When the (110) face of antifluorite Na2Se [Fm-3m] (4.8 Å thick layer) is calculated with DFT-PBE, the electron affinity χ is 2.28 eV.